With PBE, we obtain for Ba2TiVS6 (space group P-3m1) a ρ of 4.161 g/cm³, a mean nearest-neighbour distance of 2.589 Å, a lattice parameter a of 6.787 Å, a c-axis length of 5.661 Å, an average bond length from Ti to its 6 closest atoms of 2.428 Å and an average bond length from V to its 6 closest atoms of 2.383 Å.
With PBEsol, we obtain for Na4Ag4SeSTe2 (space group I4mm) a ρ of 5.468 g/cm³, a mean nearest-neighbour distance of 2.830 Å, a lattice parameter a of 6.098 Å, a c-axis length of 14.53 Å, an average bond length from Se to its 9 closest atoms of 2.938 Å and an average bond length from S to its 9 closest atoms of 2.899 Å.